With TM, we obtain for Li2MgBr2Cl2 in Cmmm a mean electron effective mass of 0.34 electron masses.
Calculations on Ca3MgPBiI2 in Pm with DFT-r2SCAN yield a mean electron effective mass of 0.44 electron masses.
With OFR2, we obtain for ordered Mg0.5Hg0.5C2N2S2 in I-4 (remark: doubtful: it relaxed to a cell whose proportions differ from the given one's by over 8%) a mean electron effective mass of 1.72 electron masses.
Calculations on CdGa2GeAs4 in I-42m with LAK yield a mean electron effective mass of 0.06 electron masses.
Calculations on LiAgAl2Te4 in I-42m with DFT-PBEsol yield a mean electron effective mass of 0.17 electron masses.
Calculations on Zn5STe4 in R3m with r²SCAN+D4 yield a mean electron effective mass of 0.17 electron masses.
Calculations on Ca4N2HI in R-3m with optB88-vdW yield a mean electron effective mass of 0.81 electron masses.
Calculations on Al2Ga3N3O3 in Pmm2 with DFT (LDA) yield a mean electron effective mass of 0.29 electron masses.
Calculations on SrPdF6 in Fm-3m with HSEsol (remark: doubtful) yield a mean electron effective mass of 1.50 electron masses.
Calculations on ordered Mg0.5Zn0.5In2O4 in F-43m with DFT-PBEsol yield a mean electron effective mass of 0.21 electron masses.
Calculations on InAsS4 in I-4 with DFT-r2SCAN yield a mean electron effective mass of 0.88 electron masses.
Calculations on HfPtSi in F-43m with M11-L yield a mean electron effective mass of 1.18 electron masses.
Calculations on copper(III) oxide in Fdd2 with DFT-r2SCAN yield a mean electron effective mass of 1.09 electron masses.
With DFT-r2SCAN, we obtain for Cs2Rb2OBr2 in I4/mmm a mean electron effective mass of 0.40 electron masses.
Calculations on LuAlB2O6 in R-3 with r²SCAN+D3(BJ)-ATM yield a mean electron effective mass of 1.35 electron masses.
With optB86b-vdW, we obtain for Sr2InO3F in P4/nmm a mean electron effective mass of 0.35 electron masses.
Calculations on ordered Cs0.5Rb2.5AuC4N4 in P1 with DFT-PBEsol (remark: doubtful: the cell isn't fully relaxed) yield a mean electron effective mass of 2.98 electron masses.
Calculations on ordered Sc0.2In0.6Ga0.2N in R3m with DFT-r2SCAN yield a mean electron effective mass of 0.13 electron masses.
With DFT-HSE06, we obtain for Ca3Se2Te in P-3m1 a mean electron effective mass of 0.36 electron masses.
Calculations on Be2TeS in P2/m with LDA (VWN) yield a mean electron effective mass of 0.50 electron masses.
Calculations on KRb2Sc3Te6 in Cm with AK13 (remark: doubtful) yield a mean electron effective mass of 1.11 electron masses.
Calculations on K2CaH3F in Immm with DFT (LDA) yield a mean electron effective mass of 0.74 electron masses.
With DFT-r2SCAN, we obtain for Y4Te3Se4 in C2/m a mean electron effective mass of 0.55 electron masses.
Calculations on NaRhSe2 in R-3m with mBJ yield a mean electron effective mass of 0.42 electron masses.
Calculations on BaRaSe2 in P4/mmm (1 + 1 superlattice) with LAK (remark: doubtful) yield a mean electron effective mass of 0.45 electron masses.
With DFT-r2SCAN, we obtain for ordered AgGa0.5In0.5O2 in P-3m1 a mean electron effective mass of 0.32 electron masses.
Calculations on YNbO4 in C2/m with DFT-r2SCAN yield a mean electron effective mass of 1.25 electron masses.
Calculations on ordered Sn0.25Ge0.375Si0.375 in Cm with DFT-r2SCAN yield a mean electron effective mass of 0.20 electron masses.
Calculations on BeHg3S4 in P-43m with DFT-HSE06 yield a mean electron effective mass of 0.14 electron masses.
Calculations on LiCuAl2Se4 in I-4 with DFT-PBEsol yield a mean electron effective mass of 0.17 electron masses.
With DFT (LDA), we obtain for Bi2SSeTe in P21/m (remark: doubtful: the gap is so narrow that the bands may be inverted) a mean electron effective mass of 0.13 electron masses.
With DFT-r2SCAN, we obtain for NaCa4B3N6 in Im-3m a mean electron effective mass of 0.41 electron masses.